Calculated properties

Calculations on the initial uptake of bis(tert-butylimido)bis(dimethylamido)molybdenum after the inhibitor butylphosphonic acid (100 Pa; a layer with a one-molecule gap in each cell wherever it stays) on bare TiN(100) vs. a-Al2O3, σ(OH) = 7.2 nm⁻² (P_prec = 10 Pa) with transition-state theory on r2SCAN+rVV10 (no better than guessing on published processes) (remark: this method missed its lab check on sticking probabilities; first steps on ideal surfaces, not a film's selectivity; one patch of a glass that a learned potential made; the slab has a lower form; this approach missed its lab check on selectivity; uptake on TiN(100) may be too low) yield a log₁₀ of the uptake selectivity ratio, TiN(100) over Al2O3, at 150 °C of -54.0.